Simulation summary

compound; case; method; remark; adsorption energy (negative if bound) [eV]
N2H4 adsorbed on Ru(10-15) precovered with 2.2 tmm per nm²; 1.35 nm² cell, tmm: trimethylenemethane; r2SCAN+rVV10//rev-vdW-DF2; "the same calculation in rev-vdW-DF2 missed its lab check on clean surfaces; the layer rearranges into a lower form than its reference; the layer has a lower arrangement that the search missed; the search may have missed a lower arrangement of the layer"; -1.96
H2 adsorbed on the Ir(100) surface; -; RPBE//rev-vdW-DF2; "the same calculation in rev-vdW-DF2 missed its lab check; some starts fell apart, so it may be short-lived"; 0.03
SiMe3Cl adsorbed on GaN(0001), with H on three in four of the top Ga atoms; adsorbed without dissociation, 0.95/nm²; ωB97M-V//r2SCAN+rVV10; "not checked against measurements; the slab has an unscreened polarization field; at best metastable, as a reacted form is lower in r2SCAN+rVV10; a bond of the surface opens"; -1.16